Computed values

formula & space group & system & method & substitution energy [eV] \\
\hline
Zr2CN & R-3m, #166 & Cl_C center, 1-in-8 replacement & PBEsol & 0.79 \\